Ba₂Nd₂Cu₂Ti₂O₁₁(101) surface (P4/mmm), outermost layer a half-occupied layer of Nd, subsurface CuO₂, from the bulk band edges; r²SCAN (remark: 4f levels left out); ionization energy: 4.27 eV
O3-type sodium ferrite(10-14) surface, outermost layer O, subsurface NaFe, from the bulk band edges; r2SCAN+U; ionization energy: 4.80 eV
GaAlP₂(001) surface (I-42d), outermost layer a half-occupied layer of P, subsurface GaAl, from the bulk band edges; HSE06; ionization energy: 6.13 eV
C₁₂H₈Hg₂I₄N₆(11-1) surface (P-1), outermost layer H (out of CH₃), subsurface CH₂ (out of CH₃) and 2 C, from the bulk band edges; HSE06; ionization energy: 6.29 eV
Zr₂Pd₂GaBi(101) surface (I-42d), outermost layer ZrBi, subsurface Pd and ZrGa, from the bulk band edges; HSE06; ionization energy: 4.23 eV
huntite-type YSc₃(BO₃)₄(01-12) surface, outermost layer a half-occupied layer of O, subsurface YBO (out of YScB₂O₂), a half-occupied layer of O and O, from the bulk band edges; r²SCAN; ionization energy: 7.01 eV
Ca₂MgMoO₆(10-1) surface (P2₁/c), outermost layer O, subsurface O and O, from the bulk band edges; HSE06; ionization energy: 7.76 eV
Cu₂CdSiS₄(120) surface (Pmn2₁), outermost layer CuS, subsurface CdS and S, from the bulk band edges; HSE06; ionization energy: 5.68 eV
Nb₂RuPtSn₂(001) surface (I-42d), outermost layer Nb₂Sn₂, subsurface RuPt, from the bulk band edges; HSE06; ionization energy: 4.88 eV
wolframite-type InVO4 (P2/c), (010) surface, ending in 2 O over V, from the bulk band edges; HSE06; ionization energy: 8.17 eV
Zr(AsO4)F (C2/m), (001) surface, ending in O over As, from the bulk band edges; HSE06; ionization energy: 11.36 eV
CaFeO₂Cl(20-1) surface (C2/m), outermost layer OCl, subsurface Fe, from the bulk band edges; HSE06; ionization energy: 6.99 eV
InGa₂As₃(010) surface (Cc), outermost layer InGaAs, subsurface As, from the bulk band edges; r2SCAN+rVV10; ionization energy: 5.08 eV
BaCuP₂O₇(001) surface (P-1), outermost layer BaO, subsurface PO₂, from the bulk band edges; HSE06; ionization energy: 6.98 eV
cubic antiperovskite Ca3GeO (Pm-3m), (210) surface, ending in half a plane of CaGe over Ca2O, from the bulk band edges; HSE06; ionization energy: 2.77 eV
CaFe2O4-type strontium yttrium oxide(100) surface, outermost layer a half-occupied layer of Sr, subsurface O, O, Y₂O, O, O, Y₂O, O, O, 2 Sr and O, from the bulk band edges; r²SCAN; ionization energy: 4.21 eV
Ca₂PtRhO₆(010) surface (C2/m), outermost layer Ca₂PtRhO₆, subsurface Ca₂PtRhO₆, from the bulk band edges; r²SCAN; ionization energy: 4.50 eV
InAl₃P₄(210) surface (P-43m), outermost layer a half-occupied layer of Al, subsurface P, Al (out of InAl) and P, from the bulk band edges; r²SCAN; ionization energy: 6.15 eV
AgPtTeO₆(001) surface (C2/c), outermost layer 3 O, subsurface PtTe, from the bulk band edges; r²SCAN; ionization energy: 8.54 eV
Cu₂ScO₄(111) surface (C2/c), outermost layer a half-occupied layer of Cu, subsurface 2 O, from the bulk band edges; r²SCAN; ionization energy: 5.51 eV
perovskite yttrium orthoferrite(001) surface, outermost layer O, subsurface 2 O and Y, from the bulk band edges; r2SCAN+U; ionization energy: 5.48 eV
Ga₃AlO₆(011) surface (P-1), outermost layer Ga, subsurface O, from the bulk band edges; r²SCAN; ionization energy: 8.20 eV
HgCd₃Se₄(100) surface (P-43m), outermost layer Cd (out of HgCd), subsurface 2 Se, from the bulk band edges; HSE06; ionization energy: 5.82 eV
YZr₂F₁₁(100) surface (Ibam), outermost layer F (out of ZrF), subsurface 2 F, Zr (out of ZrF) and 2 F, from the bulk band edges; r²SCAN; ionization energy: 11.23 eV
Ba₃Sb₂O₆(001) surface (P-1), outermost layer Ba, subsurface Sb, from the bulk band edges; r²SCAN; ionization energy: 3.91 eV
AgCu₃O₂(01-15) surface (R-3m), outermost layer a half-occupied layer of AgCu, subsurface O, from the bulk band edges; r²SCAN; ionization energy: 5.28 eV
Ba₂Mn₂OSe₂F₂(101) surface (I4/mmm), outermost layer MnO, subsurface Ba, from the bulk band edges; r²SCAN; ionization energy: 3.05 eV
U(P₂S₆)₂(110) surface (I4₁/a), outermost layer a half-occupied layer of S, subsurface a half-occupied layer of S, S, P, P, S, S, S, U, S, S, S, P, P, S and 2 S, from the bulk band edges; HSE06; ionization energy: 7.10 eV
CuAlTeSe (Cc), (110) surface, ending in Cu over Te, from the bulk band edges; HSE06; ionization energy: 5.47 eV
Cs₃AsSe₄(001) surface (Pnma), outermost layer Cs, subsurface Se, 2 Se, As and 2 Cs, from the bulk band edges; r2SCAN+rVV10; ionization energy: 5.29 eV
Cr2TeO6 (P42/mnm), (001) surface, ending in half a plane of TeO2 over CrO2, from the bulk band edges; r2SCAN+U; ionization energy: 6.17 eV
Ag₂InAlTe₄(101) surface (I-4), outermost layer Ag, subsurface Te and Ag, from the bulk band edges; HSE06; ionization energy: 5.51 eV